Computed values

gaseous TeBr, name: tellurium monobromide by ωB97M-V without VV10//ωB97X-D3(BJ) (remark: not checked against measurements) → isotropic static electronic polarizability 9.23 Å^3
gaseous CBr2I2, name: dibromodiiodomethane by ωB97M-V without VV10//ωB97X-D3(BJ) (remark: not checked against measurements) → isotropic static electronic polarizability 18.2 Å^3
gaseous MoCl2(NH2), name: amidodichloromolybdenum by ωB97M-V without VV10//ωB97X-D3(BJ) (remark: not checked against measurements) → isotropic static electronic polarizability 11.8 Å^3
gaseous V(NEtMe)3, name: tris(ethylmethylamido)vanadium by ωB97M-V without VV10//ωB97X-D3(BJ) (remark: not checked against measurements) → isotropic static electronic polarizability 27.2 Å^3
gaseous AsOF, name: fluorooxoarsenic by ωB97M-V without VV10//ωB97X-D3(BJ) (remark: not checked against measurements) → isotropic static electronic polarizability 4.49 Å^3
gaseous Ge(SH)4, name: tetrakis(sulfanyl)germane by ωB97M-V without VV10//ωB97X-D3(BJ) (remark: not checked against measurements) → isotropic static electronic polarizability 17.6 Å^3
gaseous TiCl3(NHtBu), name: (tert-butylamido)trichlorotitanium by ωB97M-V without VV10//ωB97X-D3(BJ) (remark: not checked against measurements) → isotropic static electronic polarizability 20.6 Å^3
gaseous GeCl2(OiPr), name: dichloro(isopropoxo)germanium by ωB97M-V without VV10//ωB97X-D3(BJ) (remark: not checked against measurements) → isotropic static electronic polarizability 15.5 Å^3
gaseous MoCl2(NCMe), name: (acetonitrile)dichloromolybdenum by ωB97M-V without VV10//ωB97X-D3(BJ) (remark: not checked against measurements) → isotropic static electronic polarizability 14.7 Å^3
gaseous RuCl2(CO), name: carbonyldichlororuthenium by ωB97M-V without VV10//ωB97X-D3(BJ) (remark: not checked against measurements) → isotropic static electronic polarizability 12.1 Å^3
gaseous PtO, name: platinum monoxide by ωB97M-V without VV10//ωB97X-D3(BJ) (remark: not checked against measurements) → isotropic static electronic polarizability 6.37 Å^3
gaseous GaI, name: gallium monoiodide by ωB97M-V without VV10//ωB97X-D3(BJ) (remark: not checked against measurements) → isotropic static electronic polarizability 10.7 Å^3